Calculated properties

According to DFT-PBEsol, the Ag2GeS3 (010) surface (Cmc21) (3.5 Å film) has a specific surface energy of 0.3 J m⁻².
At the DFT (LDA) level, the Mn2CsP2 (101) surface (I4/mmm) (3.7 Å film) (remark: doubtful: it includes the strain energy of another functional's geometry) shows a specific surface energy of 1.2 J m⁻².
At the PET-OMAD-S (machine-learned potential) level, the Mo2GeSi3 (010) surface (Amm2) (6.8 Å film) shows a specific surface energy of 2.0 J m⁻².
At the DFT-PBEsol level, the Pb2Rh (101) surface (I4/mcm) (8.8 Å film) shows a specific surface energy of 0.7 J m⁻².
At the DFT-PBEsol level, the Cd5SSe2Te2 (11-20) surface (R3m) (8.9 Å film) (remark: doubtful: it includes the strain energy of another functional's geometry) shows a specific surface energy of 0.3 J m⁻².
At the DFT (LDA) level, the MnTaGe4 (100) surface (C2/m) (16.3 Å film) shows a specific surface energy of 1.3 J m⁻².
At the MACE-MPA-0 (machine-learned potential) level, the TiWO4 (100) surface (I-4m2) (7.9 Å film) shows a specific surface energy of 0.6 J m⁻².
At the DFT (LDA) level, the CoMoTi (010) surface (Ima2) (8.8 Å film) (remark: doubtful: it includes the strain energy of another functional's geometry) shows a specific surface energy of 3.2 J m⁻².
According to PET-MAD-S 1.6 (machine-learned potential), the beta′-AgMg (110) surface (7.0 Å film) has a specific surface energy of 1.0 J m⁻².
According to LAK, the monoclinic silver carbonate (001) surface (15.0 Å film) (remark: doubtful: it includes the strain energy of another functional's geometry) has a specific surface energy of 0.6 J m⁻².
According to DFT (LDA), the Sn2CGe (11-20) surface (R3m) (5.9 Å film) has a specific surface energy of 0.5 J m⁻².
Measurements on ZrO2 (amorphous) find a mean surface energy of 0.7 J/m² (surface enthalpy, derived from calorimetric data). At the rigid-ion Morse (force field) level, the (001) surface of anatase-type ZrO2 (I41/amd) (5.3 Å film) shows a specific surface energy of 1.7 J m⁻².